{"compound": "SrYPt2", "space_group": "P4/mmm", "method": "DFT (r2SCAN)", "electrons per atom (filled shells, Y 4d)": 2.1, "band centre from the Fermi level (filled shells, Y 4d) [eV]": -3.20, "electrons per atom (filled shells, Pt 5d)": 9.2, "band centre from the Fermi level (filled shells, Pt 5d) [eV]": -3.08}